## CuSn3O4 in #25, 2D sheet, 3 layers
r2SCAN+rVV10 results
density of states within about 0.2 eV of the Fermi level: 0.189 states/eV per atom

## ZrTiSi2 in #31
PW91 results
density of states within about 0.2 eV of the Fermi level: 0.292 states/eV per atom

## CoNiGeSi(010) surface in #31, 15.8 Å film
r2SCAN meta-GGA results
density of states within about 0.2 eV of the Fermi level: 0.598 states/eV per atom

## L12 LaPd3(111) surface in #221, 4.8 Å film
DFT (PBEsol) results
density of states within about 0.2 eV of the Fermi level: 0.343 states/eV per atom

## Na2Au(101) surface in #140, 8.8 Å film
DFT (PBEsol) results
density of states within about 0.2 eV of the Fermi level: 0.305 states/eV per atom

## NiCo2SiGe(11-20) surface in #187, 5.7 Å film
DFT (PBE) results
density of states within about 0.2 eV of the Fermi level: 1.217 states/eV per atom

## TiN(001) surface, 6.4 Å film
DFT (PBEsol) results
density of states within about 0.2 eV of the Fermi level: 0.411 states/eV per atom

## NbWMo in Fmm2, (010) surface, 11.4 Å film
DFT (PBE) results
density of states within about 0.2 eV of the Fermi level: 0.829 states/eV per atom

## ZrNbZn2 in Amm2
DFT (PBE) results
density of states within about 0.2 eV of the Fermi level: 1.126 states/eV per atom
mean Fermi velocity: 2.764 10⁵ m/s

## Na4IrO4(001) surface in #87, 9.5 Å film
DFT (PBE) results
remark: doubtful
density of states within about 0.2 eV of the Fermi level: 1.273 states/eV per atom
largest spin moment on one atom: 0.275 μB

## Au3Bi(100) surface in #59, 9.1 Å film
DFT (PBE) results
density of states within about 0.2 eV of the Fermi level: 0.369 states/eV per atom

## MnNiO2(110) surface in #123, 4.4 Å film
DFT (PBE) results
remark: not the ground state; doubtful
density of states within about 0.2 eV of the Fermi level: 0.439 states/eV per atom
spin polarisation near the Fermi level: -36.04 %

## YTi2Ga4 in I4/mmm, (101) surface, 12.5 Å film
r2SCAN meta-GGA results
density of states within about 0.2 eV of the Fermi level: 0.697 states/eV per atom

## fluorite-type CoSi2(110) surface, 3.8 Å film
DFT (PBEsol) results
density of states within about 0.2 eV of the Fermi level: 0.624 states/eV per atom

## Co2Cu in I4/mmm, (100) surface, 6.4 Å film
r2SCAN meta-GGA results
density of states within about 0.2 eV of the Fermi level: 0.730 states/eV per atom
spin polarisation near the Fermi level: -61.08 %
largest spin moment on one atom: 2.072 μB

## NiAs-type SnCu in P63/mmc, (10-10) surface, 14.1 Å film
DFT-LDA results
density of states within about 0.2 eV of the Fermi level: 0.419 states/eV per atom

## NbRh, film with its surfaces parallel to the (110) planes, about 8 Å thick, with Cu for the outermost Rh
DFT-LDA results
density of states within about 0.2 eV of the Fermi level: 1.090 states/eV per atom

## Pt3Ni4(100) surface in #12, 10.7 Å film
DFT (PBE) results
density of states within about 0.2 eV of the Fermi level: 1.654 states/eV per atom
spin polarisation near the Fermi level: -66.66 %
largest spin moment on one atom: 0.849 μB

## Ru2ZnSi(110) surface in #123, 4.1 Å film
DFT (PBEsol) results
density of states within about 0.2 eV of the Fermi level: 1.367 states/eV per atom

## FeSe in #129, 2D sheet, 2 layers
DFT-LDA results
remark: doubtful
density of states within about 0.2 eV of the Fermi level: 0.716 states/eV per atom

## Te in Pm-3m, (001) surface, 6.4 Å film
DFT (PBE) results
density of states within about 0.2 eV of the Fermi level: 0.785 states/eV per atom

## Hf3Si2 in #127
r2SCAN+rVV10 results
density of states within about 0.2 eV of the Fermi level: 0.624 states/eV per atom

## MnP-type PdSi in Pnma
optB88-vdW results
density of states within about 0.2 eV of the Fermi level: 0.287 states/eV per atom

## LaPt2GeSi(010) surface in #25, 6.5 Å film
DFT (PBE) results
density of states within about 0.2 eV of the Fermi level: 0.675 states/eV per atom